First-principles data

| Formula | Space group | Case | Theory | Remark | Result |
|---|---|---|---|---|---|
| AlCaF6 | Fm-3m, cubic | - | vdW-DF3-opt1 | - | DOS within ~0.2 eV of E_F 1.359 states/eV per atom |
| WC-type molybdenum monocarbide | - | +3% equibiaxial strain in (10-10), other strain components zero | r2SCAN | - | DOS within ~0.2 eV of E_F 0.210 states/eV per atom; average Fermi velocity 5.353 10⁵ m/s; strain-induced change in total energy 50.06 meV/atom; mean in-plane normal stress in the tension-positive convention 24.15 GPa |
| V5Ge | Cmmm | at 5 GPa | HSE06 | - | DOS within ~0.2 eV of E_F 0.504 states/eV per atom |
| Nb3Pd2 | I4/mmm | +3% biaxial strain in the (001) plane | r2SCAN | - | DOS within ~0.2 eV of E_F 0.875 states/eV per atom; strain-induced change in total energy 30.54 meV/atom; mean in-plane normal stress in the tension-positive convention 9.073 GPa |
| ZnAuRhZr | I-4m2, tetragonal | - | AM05 | doubtful: the average over energy may be far from the value at the Fermi level itself, and can even change the other way | DOS within ~0.2 eV of E_F 0.588 states/eV per atom |
| ZrYN2 | R-3m, rhombohedral | - | r2SCAN | - | DOS within ~0.2 eV of E_F 0.233 states/eV per atom; average Fermi velocity 8.392 10⁵ m/s; free-carrier plasma energy averaged over all directions 6.152 eV; basal-plane Drude plasma energy ħω_p 6.056 eV; c-axis Drude plasma frequency 6.341 eV; mean ρ_0 × λ over crystal directions 11.93 10⁻¹⁶ Ω m² |
| GaNiMo2 | F-43m, cubic | - | LDA | - | DOS within ~0.2 eV of E_F 0.971 states/eV per atom; average Fermi velocity 2.700 10⁵ m/s; c11 230.6 GPa; c12 237.8 GPa; c44 51.34 GPa |
| Co2LuGe2 | I4/mmm, tetragonal | +3% strain along the [001] axis, no transverse cell relaxation | LDA | - | DOS within ~0.2 eV of E_F 0.546 states/eV per atom; strain-induced change in total energy 9.112 meV/atom; uniaxial normal stress (compression negative) 6.769 GPa |
| Cu5AgSi | P4/mmm | - | MS-PBEl | - | DOS within ~0.2 eV of E_F 0.314 states/eV per atom |
| NbZrC | P-62m, hexagonal | in the ZrWC lattice | LAK | - | DOS within ~0.2 eV of E_F 0.718 states/eV per atom |
| CuAu6 | P4/mmm, tetragonal | - | SOGGA | - | DOS within ~0.2 eV of E_F 0.287 states/eV per atom |
| dizirconium carbide (Zr2C) | P-3m1, trigonal | in the Nb2C lattice | r2SCAN | - | DOS within ~0.2 eV of E_F 0.650 states/eV per atom; average Fermi velocity 3.372 10⁵ m/s |
| RhNb4 | I4/m, tetragonal | - | r2SCAN+SOC | - | DOS within ~0.2 eV of E_F 0.679 states/eV per atom |
| Zn2NiSr | R3m, rhombohedral | - | HSE06 | - | DOS within ~0.2 eV of E_F 0.432 states/eV per atom; average Fermi velocity 7.035 10⁵ m/s |
| Cr2LuSi2 | I4/mmm, tetragonal | - | r2SCAN | - | DOS within ~0.2 eV of E_F 0.403 states/eV per atom; largest atomic spin magnetic moment 2.892 Bohr magnetons |
| orthorhombic OsB2 | Pmmn | at 3 GPa | revTPSS | - | DOS within ~0.2 eV of E_F 0.200 states/eV per atom |
| Ta5Cr | P4/mmm | - | r2SCAN+rVV10 | - | DOS within ~0.2 eV of E_F 1.185 states/eV per atom |
| NbLu3N4 | Cmmm, orthorhombic | in the Sc3NbN4 lattice | r2SCAN+SOC | - | DOS within ~0.2 eV of E_F 0.212 states/eV per atom |
| V2SiMoC4 | P3m1, trigonal | -0.5% (0001) biaxial strain | r2SCAN | - | DOS within ~0.2 eV of E_F 0.484 states/eV per atom; strain-induced change in total energy 0.538 meV/atom; mean in-plane normal stress in the tension-positive convention -1.558 GPa |
| AgPtMg4Ge2 | P-6m2, hexagonal | - | r2SCAN | - | DOS within ~0.2 eV of E_F 0.327 states/eV per atom |
| Ti2RuMoN4 | P-6m2 | on the lattice of Ti2NbMoN4 | optB88-vdW | - | DOS within ~0.2 eV of E_F 0.587 states/eV per atom |
| WMoRu5Ag | Amm2 | - | LDA | - | DOS within ~0.2 eV of E_F 0.803 states/eV per atom |
| CaLa2Se3 | P-3m1 | - | WC | - | DOS within ~0.2 eV of E_F 0.472 states/eV per atom |
| tungsten digermanide (WGe2) | I4/mmm, tetragonal | - | HISS+SOC | - | DOS within ~0.2 eV of E_F 0.091 states/eV per atom |